Calculated properties

rVV10 predicts that PbSnO3 [P4mm] has a density of 8.599 g/cm³, a mean distance to the nearest neighbour of 2.173 Å, a lattice constant a of 4.142 Å and a mean distance from the Sn site to its first shell of neighbours of 2.036 Å. In experiments on PbSnO3 (phase not stated), the density is 8.1 g/cm³.
WC gives CoRuAl2 [P4/mmm] (under uniaxial strain of -1.5% in the [001] direction) a density of states within about 0.2 eV of the Fermi level of 0.582 states/eV per atom and a mean Fermi velocity of 3.771 10⁵ m/s.